Computed values

Within r²SCAN, a Ga atom (bonded to 4 O; 3.68 Å from the defect) at an O vacancy holding one H (charge +1; as H on metal; the missing O was bonded to 3 In; nearest metals In at 2.2 Å, In at 2.2 Å, In at 3.0 Å, Zn at 3.2 Å and In at 3.7 Å) in amorphous InGaZnO4 of low density (4.75 g/cm³) (remark: such values missed their lab check; a learned potential made the glass) is found to have a ⁷¹Ga quadrupolar coupling constant C_Q of 19.6 MHz and a η (EFG) of 0.64.

Within HSE06 on r2SCAN geometries, a Ga atom (bonded to 5 O at 1.86 to 2.01 Å) in amorphous Ga2O3 (defect-free, quenched sample 4) (remark: such values missed their lab check; a learned potential made the glass; the sign means little, as η is near 1) is found to have a ⁷¹Ga quadrupolar coupling constant C_Q of 3.6 MHz.